- CrCoB8 (P2/m), no spin: r2SCAN meta-GGA crystallographic density D$_x$ 4.54 g/cm3, E$_{coh}$ 5.92 eV/atom, electronic DOS g(E$_F$) 0.35 per eV per atom
- orthorhombic zinc vanadium oxide (Zn$_2$VO$_4$) (Imma): r2SCAN+U crystallographic density D$_x$ 5.52 g/cm3, decomposition energy (negative if stable) 20 meV/atom; vs experiment: Zn2VO4 (Fd-3m): density 5200 kg/m³
- CsBa(CO3)F (P-6m2): r2SCAN+rVV10 crystallographic density D$_x$ 4.27 g/cm3, E$_{coh}$ 5.50 eV/atom
- monoclinic indium telluride (In$_2$Te$_3$) (P2$_1$/c): r2SCAN+rVV10 crystallographic density D$_x$ 5.41 g/cm3, decomposition energy (negative if stable) 32 meV/atom, E$_{coh}$ 2.95 eV/atom; vs experiment: In2Te3 (F-43m): cohesive energy 2.72 eV per atom (heats of formation); In2Te3 (β, F-43m): density 5.73 g/cm³ (300 K)
- arsenopyrite-type CoSb$_2$: r2SCAN meta-GGA crystallographic density D$_x$ 8.34 g/cm3, decomposition energy (negative if stable) 36 meV/atom, E$_{coh}$ 3.36 eV/atom, electronic DOS g(E$_F$) 0.11 per eV per atom; vs experiment: density 8.34 g/cm³ (300 K)
- orthorhombic potassium nickel oxide (K$_2$NiO$_3$) (Cmcm): r2SCAN meta-GGA crystallographic density D$_x$ 2.91 g/cm3, decomposition energy (negative if stable) 65 meV/atom, E$_{coh}$ 3.71 eV/atom
- Cs2CrF5 (P4/mmm): r2SCAN+U crystallographic density D$_x$ 3.97 g/cm3, decomposition energy (negative if stable) -19 meV/atom
- ThRhH5 (Pmc21): r2SCAN meta-GGA crystallographic density D$_x$ 8.55 g/cm3, decomposition energy (negative if stable) 58 meV/atom, E$_{coh}$ 3.69 eV/atom
- cubic neodymium boride (NdB$_{12}$) (Fm$\bar{3}$m): DFT (PBE) crystallographic density D$_x$ 4.19 g/cm3, decomposition energy (negative if stable) 48 meV/atom, electronic DOS g(E$_F$) 0.08 per eV per atom
- LaNi4Zn (Cmmm): r2SCAN meta-GGA crystallographic density D$_x$ 8.39 g/cm3, E$_{coh}$ 4.31 eV/atom, electronic DOS g(E$_F$) 0.642 per eV per atom
- orthorhombic scandium nickel boride (Sc$_2$Ni$_3$B$_6$) (Cmmm): DFT (PBE) crystallographic density D$_x$ 5.14 g/cm3, decomposition energy (negative if stable) 16 meV/atom, E$_{coh}$ 6.03 eV/atom, electronic DOS g(E$_F$) 0.43 per eV per atom
- tetragonal barium zinc nitride (Ba$_2$ZnN$_2$) (I4/mmm): r2SCAN+rVV10 crystallographic density D$_x$ 5.52 g/cm3, decomposition energy (negative if stable) -70 meV/atom, E$_{coh}$ 3.81 eV/atom